Computed values

[MS0] Ti2WRu (P4/mmm), (110) surface, 6.5 Å film: work function = 4.59 eV
[PBEsol+DMFT] LaMnFeSi2 (100) (No. 119), slab thickness = 5.9 Å: largest lasting moment of a d shell in the paramagnet = 3.290 μB, largest instantaneous moment of a d shell = 3.477 μB
[HSE] Ba2MgAl2As4 (No. 12) (remark: doubtful: it includes the strain energy of another functional's geometry): energy of formation = -0.96 eV per atom
[SevenNet-0 (machine-learned potential)] Ti2CrIr (Fm-3m), Ag substituting for Ir, 1 in 8: substitution energy = 2.74 eV
[LDA+U] ZrS2, 2D slab: electron affinity = 5.51 eV
[GGA-PBEsol] NiCu5Al6 (No. 65), neutral aluminum-site vacancy (V_Al) (next to 6 Al, 6 Cu and 2 Ni), 36-atom simulation cell, with respect to the elemental phases: defect formation energy = 0.88 eV
[GGA-PBEsol] delafossite CuAlO2 (No. 166), substitutional ruthenium impurity at the aluminum site (Ru_Al), site fraction 1/7: net spin moment of the cell = 1 μB, largest spin moment on one atom = 0.613 μB
[HSE06+D3(BJ)] ordered In0.25Ga0.75Se0.875S0.125 (No. 156), substitutional arsenic impurity at the selenium site (As_Se) (site 3 of 7), site fraction 1/21: theoretical widest gap near the Fermi level = 0.870 eV, theoretical gap between filled and empty levels = 0.041 eV, largest spin moment on one atom = 0.239 μB
[GGA-PBEsol] Li2CN2 (100) (No. 139), slab thickness = 7.3 Å: theoretical smallest direct gap = 3.642 eV
[BEEF-vdW] Ta3Mn (P4/mmm), (110) surface, 4.4 Å film: density of states within about 0.2 eV of the Fermi level = 1.131 states/eV per atom
[r²SCAN] YScO3 (No. 62), substitutional lutetium impurity at the scandium site (Lu_Sc), site fraction 1/8: lattice constant a = 5.732 Å, lattice constant b = 7.957 Å, lattice constant c = 5.439 Å, mean distance from the doped site to its 6 nearest neighbours = 2.176 Å, change in volume per atom = 1.257 %
[r²SCAN] Zr5S4 (I4/m): energy of formation = -1.46 eV per atom
[GGA-PBEsol] Au3Ag2Bi3 (No. 193), substitutional zinc impurity at the silver site (Zn_Ag), site fraction 1/8: density of states within about 0.4 eV of the Fermi level = 0.370 states/eV per atom
[r2SCAN+D3(BJ)] BaH4O2Br2 (No. 15), neutral hydrogen-site vacancy (V_H) (site 2 of 2), 36-atom simulation cell, with respect to the elemental phases: defect formation energy = 2.73 eV
[r2SCAN+rVV10] K3Ni2F7 (I4/mmm), Sr substituting for K (9-fold site), 1 in 6 (remark: not the ground state): net spin moment of the cell = 7 μB, largest spin moment on one atom = 1.621 μB
[OFR2] Sc2BiS (No. 166): density of states within about 0.4 eV of the Fermi level = 0.513 states/eV per atom
[GAM] CeO (Fm-3m), (001) surface, 14.8 Å film: work function = 2.59 eV
[HISS] CsRhSe2 (P-3m1), (11-20) surface, 9.7 Å film: electron affinity = 2.32 eV
[SCAN+rVV10] ScSe2 (No. 2), 2D slab, N = 3 layers: hole mass (harmonic mean over directions) = 1.220 m_e
[GGA-PBEsol] NbWPtAl3 (No. 160): volume = 15.0 Å³ per atom
[GGA-PBEsol] CuBC4N4 (P-43m), Te substituting for Cu, 1 in 4: theoretical widest gap near the Fermi level = 1.951 eV, theoretical gap between filled and empty levels = 0.513 eV
[HSE] In4Ga3Sb7 (Cm): theoretical gap between filled and empty levels = 0.091 eV
[PET-OMat-S (machine-learned potential)] Ti2Sn (No. 194), substitutional zinc impurity at the tin site (Zn_Sn), site fraction 1/12: substitution energy = 0.62 eV
[HSE] Pb3SnSSe3 (No. 38): theoretical widest gap near the Fermi level = 0.404 eV, theoretical gap between filled and empty levels = 0.404 eV